Calculated properties

According to HSE06, WC-type HfS (space group P-6m2) has a density of states within about 0.2 eV of the Fermi level of 0.047 states/eV per atom. At the HISS level, Ca2Al2Se5 (space group P-3m1) (+1.5% biaxial strain in the (0001) plane) shows a theoretical band gap of 2.1 eV. According to DD-RSH-CAM, CaHe2TiF6 (space group Fm-3m, #225) has a theoretical band gap of 12.0 eV. At the DD-RSH-CAM level, TlSbF6 (space group R-3m) (+3% shear strain between [1-100] and [11-20]) shows a theoretical band gap of 7.9 eV.